DFT results

According to HSE06 on r2SCAN geometries, an O atom (neighbours Ga at 1.80 Å (which has 3 O), Ga at 1.86 Å (5 O), Zn at 2.00 Å (4 O); 3.19 Å from the defect) at an O vacancy holding one H (charge 0; as H on metal; the missing O was bonded to 2 Ga and 1 Zn; nearest metals Ga at 1.7 Å, Ga at 1.8 Å, Zn at 2.0 Å, Zn at 3.8 Å and In at 3.8 Å) in am-InGaZnO₄ (remark: a learned potential made the glass; it may ionize in a larger cell; this form is never the stable one in HSE06) has a site-projected s spin magnetisation (PAW sphere) of 0.007 electrons and a p contribution to the atom's net spin in its projector augmented-wave (PAW) sphere of 0.070 electrons.